An N atom (in C6H6N; bonded to H and C, and to 2 Cu of the surface) of the adsorbed product of the step aniline → NHPh* + H* (aniline dissociates at a bond to H) on bare Cu(111) (coverage 1.14 per nm²) was studied in r2SCAN on r2SCAN+rVV10 geometries (remark: the product may have lower forms), where its Bader charge of N (ground state) equals -1.26 e, its Bader charge of N (with the core hole, counting its charge) equals -1.25 e and its adsorbate's gain of Bader electrons with the core hole (which overstates the charge transfer) equals 0.58.
Within r2SCAN meta-GGA, the Nᵢ-Oᵢ complex in 4H-SiC (4H polytype, charge +1, on the C site with 4 Si at 1.89 Å, atom: N with 2 C at 1.44 to 1.49 Å and 1 Si at 1.63 Å, part of the defect) is found to have a Bader charge of N (ground state) of -1.58 e.
Within r2SCAN on r2SCAN+rVV10 geometries, a surface N atom (bonded to 3 Al, and to Al of the adsorbate; 1.7 Å below the adsorbate-free surface's top heavy atom) beside the adsorbed product of the step N-AlEt2* + NH3 → N-AlEt(NH2)* + C2H6 (earlier: AlEt3 monomer binds at N-H and loses Et as C2H6) on AlN(10-10), with one NH2 on each top Al and one H on each top N (coverage 1.08 per nm²) (remark: the product may have lower forms) is found to have a Bader charge of N (ground state) of -2.41 e and a Bader charge of N (with the core hole, counting its charge) of -1.77 e.
Within r2SCAN on r2SCAN+rVV10 geometries, an N atom (bonded to 2 C and Mo) of intact adsorbed Mo(NMe2)4 on bare Ru(0001) (coverage 0.99 per nm²) (remark: the hole is probably overscreened in this small cell; a charge-transfer final state, so the main line may lie higher) is found to have a Bader charge of N (with the core hole, counting its charge) of -1.16 e and an adsorbate's gain of Bader electrons with the core hole (which overstates the charge transfer) of 0.88.
The C_Si-C_Si complex in β-Si₃N₄ in P6₃/m, #176 (charge -2, atom: N with 2 Si at 1.62 Å, 2.7 Å from the defect) was studied in r2SCAN meta-GGA, where its Bader charge of N (ground state) equals -2.22 e and its change in the Bader charge of N (from the perfect crystal) equals 0.09 e.
Within r2SCAN meta-GGA, C_N in h-BN in P6₃/mmc, #194 (at the measured lattice, charge -1, atom: N with 3 B at 1.42 to 1.47 Å, 2.5 Å from the defect) is found to have a Bader charge of N (ground state) of -2.22 e and a change in the Bader charge of N (from the perfect crystal) of 0.00 e.
Within r2SCAN on r2SCAN+rVV10 geometries, a surface N atom (bonded to H and 2 Hf, and to Hf of the adsorbate; 0.1 Å below the adsorbate-free surface's top heavy atom) beside the adsorbed product of the step N-H* + Hf(NMe2)4 → N-Hf(NMe2)3* + HNMe2 on aminated (001)-oriented monoclinic HfO₂ with surface densities of 3.8 nm⁻² for bridging NH₂ and 3.8 nm⁻² for bridging OH (adsorbed at an areal density of 0.95/nm²) (remark: the surface is metastable, as it has a lower form; the product may have lower forms) is found to have a Bader charge of N (ground state) of -1.55 e and a Bader charge of N (with the core hole, counting its charge) of -1.34 e.
Within r2SCAN meta-GGA, N bound to the Si vacancy in Pd₂Si in P6̄2m, #189 (the lowest of the inequivalent Si sites, N next to 1 Si and 3 Pd, host Si displaced off the lattice sites) is found to have a Bader charge of N of -1.29 e and a Bader volume of N of 11.0 Å³.